First-principles data

Task: estimate the ωB97M-V/SMD//B3LYP-D4 result for the solution-phase reaction SiF3(CH3) + NH2OH → CH4 + SiF3(ONH2) (solvent: water) (undissociated molecules at 1 mol/L in pure water, no explicit solvent) (remark: checked against only a few measurements).
Answer: Gibbs energy of reaction at 25 °C -63.3 kJ/mol and electronic energy of reaction -65.1 kJ/mol

Q: What does DLPNO-CCSD(T)/CBS//B3LYP-D4 plus ωB97M-V/SMD solvation give for the aqueous reaction H2O2 + H10Si5 (SMILES [SiH2]1[SiH2][SiH2][SiH2][SiH2]1) → H2O + H10OSi5 (SMILES O1[SiH2][SiH2][SiH2][SiH2][SiH2]1) (undissociated molecules at 1 mol/L in pure water, no explicit solvent) (remark: checked against only a few measurements)?
A: The Gibbs energy of reaction at 25 °C is -494.4 kJ/mol.

Task: estimate the ωB97M-V/C-PCM//B3LYP-D4 result for the solution-phase reaction Si(CH3)(OSiH3)3 + HF → CH4 + SiF(OSiH3)3 (solvent: water) (undissociated molecules at 1 mol/L in pure water, no explicit solvent) (remark: checked against only a few measurements).
Answer: Gibbs energy of reaction at 25 °C -133.4 kJ/mol

Q: What does ωB97M-V/C-PCM//B3LYP-D4 give for HCl + Ti(OH)2(OOH)(NHTi(OH)3) → TiCl(OH)2(OOH) + Ti(OH)3(NH2) (in water) (undissociated molecules at 1 mol/L in pure water, no explicit solvent) (remark: checked against only a few measurements)?
A: The Gibbs energy of reaction at 25 °C is -76.9 kJ/mol.